Calculated properties

calcium ferrite-type CaAl2O4 (space group Pnma), at 600 K | DFT-r2SCAN | v_median of heat carriers along the axis of largest κ 3.3 km s⁻¹ | median relaxation time of heat-carrying phonons along the highest-κ direction 1.1 ps